Simulation summary

We ran r²SCAN on ZrSi₃O₈ (Fmm2, #42) and found that its calculated Eg^dir is 5.436 eV.

We ran HSE06@PBE on a freestanding sheet of InTe (indium monotelluride) and found that its calculated Eg^dir is 2.033 eV.

We ran PBE+D3(BJ) on MgCd₅Te₆ (P3m1, #156) and found that its calculated Eg^dir is 0.931 eV.

When Zn₆S₅Te (Cm, #8) (under uniaxial strain of +2% in the [100] direction) is calculated with GGA-PBE, the calculated Eg^dir is 0.623 eV.